Calculated properties

According to DFT (PBE), rhombohedral Al5P4As (space group R3m, rhombohedral) has a static relative permittivity of 11.

According to DFT (PBEsol), rhombohedral Nb6Zn7 (space group R-3m, rhombohedral) (biaxially strained by -1.5% in the (0001) plane) has a N(E) within ~0.4 eV of EF of 0.628 states/eV per atom.